Simulation summary

We ran r2SCAN+rVV10 on an N atom (in a molecule with no bond to the surface; bonded to 2 H and C; accepting an H bond from N, donating 2 H bonds to N) of intact adsorbed (3-aminopropyl)triethoxysilane on (0001) face of beta-Si₃N₄ bearing 6.0 NH₂ and 6.0 NH species per square nanometre (coverage 0.67 × 10¹⁴ cm⁻²) and found that its interatomic distance between bonded N and H atoms is 1.02 Å, its interatomic distance between bonded N and C atoms is 1.46 Å, its hydrogen-bond distance to the H of the donor N–H group is 2.08 Å, its shortest H···acceptor distance for H-bonds donated to N is 2.03 Å and its vertical position with respect to the top non-H surface atom prior to adsorption is 1.3 Å.
When an N atom (in C12H31GaN3; bonded to H, 2 C and Ga; donating an H bond to O) of reacted Ga(NEt2)3 (turned into C12H31GaN3 (with H from the slab, on O)) on hydroxylated α-cristobalite SiO₂(101) (single silanols, 4.9 OH/nm²) (coverage 0.61 × 10¹⁴ cm⁻²) is calculated with r2SCAN+rVV10 (remark: other products may be lower), the interatomic distance between bonded N and H atoms is 1.02 Å, the interatomic distance between bonded N and C atoms is 1.49 Å, the interatomic distance between bonded N and Ga atoms is 2.10 Å, the length of the hydrogen bond donated to oxygen, measured between H and the acceptor is 2.29 Å and the vertical position with respect to the top non-H surface atom prior to adsorption is 2.0 Å.
When an N atom (in C12H31MoN4; bonded to H, 2 C and Mo; donating an H bond to O) of reacted Mo(NtBu)2(NMe2)2 (turned into C12H31MoN4 (with H from the slab, on O)) on Si(100)-(2×1), with one OH and one H on each dimer, and every OH on the same side of the row (coverage 0.42 per nm²) is calculated with r2SCAN+rVV10 (remark: the surface is metastable, as it has a lower form; other products may be lower), the interatomic distance between bonded N and H atoms is 1.02 Å, the interatomic distance between bonded N and C atoms is 1.47 Å, the interatomic distance between bonded N and Mo atoms is 2.30 Å, the length of the hydrogen bond donated to oxygen, measured between H and the acceptor is 2.12 Å and the vertical position with respect to the top non-H surface atom prior to adsorption is 1.5 Å.
We ran r2SCAN+rVV10 on an N atom (in C6H6N; bonded to H and C, and to 2 La of the surface) of the adsorbed product of the step OH* + aniline → NHPh* + H2O on hydroxylated hexagonal La2O3(0001), with 10.0 OH per nm² (coverage 0.83 per nm²) (remark: one of several forms of this termination; the surface is metastable, as it has a lower form; the product may have lower forms) and found that its interatomic distance between bonded N and H atoms is 1.02 Å, its interatomic distance between bonded N and C atoms is 1.36 Å, its d_min(N_ads–La_surf) is 2.61 Å, its max. N-La bond length (adsorbate-substrate) is 2.78 Å and its vertical position with respect to the top non-H surface atom prior to adsorption is 0.2 Å.